Simulation summary

Calculations on H⁺ dissociation from aqueous [Co(C₂H₅O₇P₂)(H₂O)₄]⁻ to form [Co(C₂H₄O₇P₂)(H₂O)₄]²⁻ (ligand, in any protonation state: 1-hydroxyethane-1,1-diphosphonate) with ωB97M-V/SMD//B3LYP-D4 with no outer waters and a literature proton hydration energy (remark: this method missed its lab check; the method's mean absolute error on like measurements is 4.1 log units) yield a pKa at 25 °C of 9.1 and a standard Gibbs energy of reaction at 25 °C of 51.8 kJ/mol.
With PBE0-D3(BJ)/SMD//B3LYP-D4 with 12 explicit outer waters, we obtain for the addition of H₂O to [SiF₃(OH)₂]⁻ with loss of H⁺ to form [SiF₃(OH)₃]²⁻ in aqueous media (remark: the same calculation in ωB97M-V/SMD missed its lab check; the method's mean absolute error on like measurements is 2.2 log units) a pKa at 25 °C of 12.4.
With DLPNO-CCSD(T)/CBS//B3LYP-D4 plus ωB97M-V/SMD solvation with no outer waters and a literature proton hydration energy, we obtain for the aqueous equilibrium [CoCl(H2O)5]²⁺ ⇌ [CoCl(OH)(H2O)4]⁺ + H⁺ (remark: the same calculation in ωB97M-V/SMD missed its lab check; the method's mean absolute error on like measurements is 4.4 log units; a large T1 diagnostic; a closed shell was kept, though an open one is lower; a species may have a lower form) a pKa at 25 °C of -2.2.
With LC-ωPBE-D3(BJ)/SMD//B3LYP-D4 with no outer waters and a literature proton hydration energy, we obtain for the dissociation of C₂H₇O₇P₂⁻ into H⁺ and C₂H₆O₇P₂²⁻ in water (ligand, in any protonation state: 1-hydroxyethane-1,1-diphosphonate) (remark: the same calculation in ωB97M-V/SMD missed its lab check; the method's mean absolute error on like measurements is 3.8 log units) a pKa at 25 °C of 7.7.
Calculations on the aqueous equilibrium [GeCl2(OH)2(H2O)] ⇌ [GeCl2(OH)3]⁻ + H⁺ with r2SCAN-D4/SMD//B3LYP-D4 with no outer waters and a literature proton hydration energy (remark: the same calculation in ωB97M-V/SMD missed its lab check; the method's mean absolute error on like measurements is 4.0 log units) yield a pKa at 25 °C of -2.6.
Calculations on the aqueous equilibrium [Sc(OH)3(H2O)3] ⇌ [Sc(OH)4(H2O)2]⁻ + H⁺ with ωB97M-V/SMD//B3LYP-D4 with no outer waters and a literature proton hydration energy (remark: this method missed its lab check; the method's mean absolute error on like measurements is 4.1 log units) yield a pKa at 25 °C of 12.8 and a standard Gibbs energy of reaction at 25 °C of 73.1 kJ/mol.
Calculations on the acid dissociation [Fe(CH₃N₅)(OH)(H₂O)₄]²⁺ ⇌ [Fe(CH₃N₅)(OH)₂(H₂O)₃]⁺ + H⁺ in water (ligand, in any protonation state: 5-aminotetrazolate) with PBE0-D3(BJ)/SMD//B3LYP-D4 with 12 explicit outer waters (remark: the same calculation in ωB97M-V/SMD missed its lab check; the method's mean absolute error on like measurements is 2.2 log units) yield a pKa at 25 °C of 3.4.
Calculations on the acid dissociation [Sn(C₃H₄N₂)(H₂O)₃]²⁺ ⇌ [Sn(C₃H₄N₂)(OH)(H₂O)₂]⁺ + H⁺ in water (ligand, in any protonation state: pyrazole) with DLPNO-CCSD(T)/CBS//B3LYP-D4 plus ωB97M-V/SMD solvation with no outer waters and a literature proton hydration energy (remark: the same calculation in ωB97M-V/SMD missed its lab check; the method's mean absolute error on like measurements is 4.4 log units) yield a pKa at 25 °C of -1.1.